DFT results

Within GGA-PBEsol, VIr8Ni2 [P-1] is found to have a mean density of states in a window of roughly ±0.4 eV centred on EF of 0.983 states/eV per atom. The point defect Ge_Ga in tetragonal GaSiTe₄ [I-4] (1 in every 8 substituted) was studied in r²SCAN+SOC, where its mean density of states in a window of roughly ±0.4 eV centred on EF equals 0.549 states/eV per atom.